compound & space group & case & theory & remark & result \\
\hline
baddeleyite-type HfO$_{2}$ & - & Al$_\text{Hf}$-V$_\text{O}$ associate, ground-state configuration in each charge state & HSE & the supercell may bias an open shell's anisotropy; not checked against measurements & slope of the formation energy with tensile biaxial strain in the (001) plane (charge 0) 111 meV/%; slope of the formation energy with tensile strain under uniaxial stress along [100] (charge 0) 14 meV/% \\
alpha-quartz SiO$_{2}$ & P3$_{2}$21, trigonal & Nb$_\text{Si}$, ground-state configuration in each charge state & DD-r2SCAN & the supercell may bias an open shell's anisotropy; not checked against measurements & slope of the formation energy with tensile biaxial strain in the (001) plane (charge 0) -40 meV/%; slope of the formation energy with tensile strain under uniaxial stress along [100] (charge 0, minimum over orientations) -35 meV/%; slope of the formation energy with tensile strain under uniaxial stress along [100] (charge 0, maximum over orientations) 16 meV/% \\
alpha-Al2O3 & R-3c & N on O's site next to a vacancy of Al, in its lowest form at each charge & r²SCAN & the supercell may bias an open shell's anisotropy; not checked against measurements & slope of the formation energy with tensile biaxial strain in the (001) plane (charge -3, Fermi level at the valence band top) -410 meV/%; slope of the formation energy with tensile strain under uniaxial stress along [100] (charge -3, Fermi level at the valence band top, minimum over orientations) -151 meV/%; slope of the formation energy with tensile strain under uniaxial stress along [100] (charge -3, Fermi level at the valence band top, maximum over orientations) -134 meV/% \\